Computed values

| compound | space group | system | functional | remark | result |
|---|---|---|---|---|---|
| isolated neutral K–Hg atom pair | - | lowest electronic state found, relative to the separate atoms | scalar-relativistic CCSD(T) | not checked against measurements | interaction energy ΔE_int at 1.6 Å 18.77 eV; interaction energy ΔE_int at 1.8 Å 10.11 eV; interaction energy ΔE_int at 2 Å 5.652 eV; interaction energy ΔE_int at 2.2 Å 3.142 eV; interaction energy ΔE_int at 2.4 Å 1.730 eV; interaction energy ΔE_int at 2.6 Å 0.926 eV |
| TaN | No. 189 | F_i migration, on the way F takes a site of N and pushes that atom out, in the fastest direction, along [001] | r²SCAN+rVV10 + harmonic transition-state theory on rescaled r²SCAN geometries and vibrations | not checked against measurements; a lower path may have been missed | log10 of the diffusion coefficient in m²/s at 100 °C -67.8; log10 of the diffusion coefficient in m²/s at 400 °C -40.2; log10 of the diffusion coefficient in m²/s at 800 °C -27.4; diffusion E_a (local Arrhenius slope, 400 °C) 4.59 eV; log10 of the diffusion pre-exponential factor D_0 (m²/s) at 400 °C -5.8 |
| amorphous HfO2 with 6.7 OH per nm² | - | reaction O-H* + Hf(MeCp)2Me2 → O-Hf(MeCp)Me2* + MeCpH (Hf(MeCp)2Me2 = dimethylbis(methylcyclopentadienyl)hafnium) at a full inhibitor layer of butanethiol (bound by BuSH + OH* → C4H9S* + H2O; 3.3 per nm²), 1.19 nm² cell | r²SCAN+rVV10 | a surface atom is drawn up, over an unknown barrier; an unconfirmed saddle; one patch of a glass that a learned potential made | Bader charge of the reacting O atom at the transition state -1.27 e; Bader charge of the reacting H atom at the transition state 0.29 e; Bader charge of the reacting Hf atom at the transition state 2.30 e; Bader charge of the reacting C atom at the transition state -0.24 e |
| one Ir atom on free-standing graphene with a single C vacancy, at 4% biaxial tension | - | - | HSE06+rVV10 on r²SCAN+rVV10 geometries | not checked against measurements; leaving the opening costs more | through-sheet diffusion barrier from where the atom lands 1.74 eV |
| cyclic CH2CH2CH2CH2CH2CH adsorbed on the Ru(10-15) surface | - | - | optB88-vdW//rev-vdW-DF2 | the same calculation in rev-vdW-DF2 missed its lab check | formation energy w.r.t. CH4(g) + H2(g) 3.33 eV |
| Si(111), with one H on each top Si atom | - | reaction Si-H* + MgCp2 → Si-Mg(C5H5)* + CpH (ligand exchange on a hydrogen-ended surface), 1.15 nm² cell | r²SCAN+rVV10 | - | saddle-point distance R(H···C) of the bond formed in the reaction 1.38 Å; saddle-point distance R(Mg···Si) of the bond formed in the reaction 3.14 Å; TS bond length of the scissile Si-H bond 1.92 Å; Mg-C distance at the transition state (a bond that the reaction breaks, shortest of 5) 2.42 Å; Mg-C distance at the transition state (a bond that the reaction breaks, longest of 5) 2.57 Å; TS imaginary frequency (lower bound) 806 cm⁻¹ |
| the aqueous equilibrium [Ga(H2O)6]³⁺ + NH2OH ⇌ [Ga(NH2OH)(H2O)5]³⁺ + H2O | - | ligand, in any protonation state: hydroxylamine | ωB97M-V/SMD//B3LYP-D4 with no outer waters | this method missed its lab check; the method's mean absolute error on like measurements is 8.1 log units | log₁₀ K_bind (25 °C) 5.6; Δ_rG° at 25 °C -31.7 kJ/mol |
| zincblende InP | No. 216 | substitutional antimony on the indium site (SbIn), charge +1, 1 unpaired electron | HSE | from a small supercell, whose images affect the defect strongly | minimum principal value of the onsite force-constant tensor Φ_ii of the antimony atom 9.5 eV/Å²; intermediate principal on-site spring constant k_mid of antimony 9.5 eV/Å²; maximum principal value of the onsite force-constant tensor Φ_ii of the antimony atom 9.7 eV/Å² |
| bare TiN(100) | - | inhibitor layer of acetylacetone (enol) (bound by Hacac → C5H7O2* + ½ H2), 1.78 nm² cell, 0.6 molecules per nm² | r²SCAN+rVV10 | its electronic state is in doubt | covered area fraction (van der Waals spheres) 0.19; diameter of the widest gap between adsorbed molecules 10.5 Å; ⟨z_top⟩ of the adsorbed molecules relative to the surface 4.6 Å |
| the reaction Mo((CH3)3CN)2(N(CH3)2)* → Mo((CH3)3CN)2* + N(CH3)2* on Mo(110) | - | - | harmonic transition-state theory on r²SCAN+rVV10//rev-vdW-DF2 | the same calculation in rev-vdW-DF2 missed its lab check on barriers | log10 of the forward rate coefficient in s⁻¹ at 200 °C 8.2; log10 of the forward rate coefficient in s⁻¹ at 300 °C 9.0; log10 of the forward rate coefficient in s⁻¹ at 400 °C 9.7 |
| Si dangling orbital (•Si≡Ge2Si) in the near-interface region of HfO2/SiO2 on (001)-oriented Si0.75Ge0.25 strained to the Si lattice | - | 0.6 Å into the Si0.75Ge0.25 from interface 4, the lower (001) face of Si0.75Ge0.25 against SiO2 | TASK | one site in one model; shallow levels aren't counted | stable charge state at the VBM of Si0.75Ge0.25 0.00 e; stable charge state for the Fermi level at the Si0.75Ge0.25 conduction band minimum -1 e |
| indium zinc oxide (amorphous, 5 In per 1 Zn) | - | O atom (bonded to 4 In at 2.12 to 2.23 Å), defect-free, quenched sample 1 | LAK on r²SCAN geometries | such values missed their lab check; a learned potential made the glass | ¹⁷O quadrupole coupling constant (C_Q) 1.17 MHz |
| substitutional Ti at a site 4.4 Å below the W(110) surface | - | - | r²SCAN+rVV10 on rescaled rev-vdW-DF2 geometries | the same calculation in rev-vdW-DF2 missed its lab check on pure metals | E_f(Ti_W) with respect to solid Ti and W -0.85 eV |
| gaseous MoO2(CH3N(CH3)NH)Br | - | - | ωB97X-D3(BJ) | - | magnitude of the dipole moment 7.05 D |
| 180° domain boundary on (11-20) in wurtzite MgSe | - | the armchair inversion boundary | HSE06 on r²SCAN+rVV10 geometries | not checked against measurements; small changes of the gap are unreliable | theoretical VBM–CBM gap (of a single domain, on the supercell's k-mesh) 3.62 eV; theoretical VBM–CBM gap (with the walls, on the supercell's k-mesh) 3.56 eV; valence-band edge shift with respect to the single domain 0.08 eV; conduction band edge relative to a single domain's 0.02 eV |
| GaN(0001) with 0.75 ML NH2 and 0.25 ML NH3 on the top-layer Ga atoms | - | band of the N-H stretch of hydrogen-bonded NH3 bonded to Ga (mixed with the N-H stretch of hydrogen-bonded NH2 bonded to Ga; the highest in wavenumber of 3 such; 3 modes per cell), 1.0 nm² cell | GGA-PBEsol | not checked against measurements; the slab has an unscreened polarization field | absolute IR intensity A per cell (E-field perpendicular to the surface) 0.5 km/mol |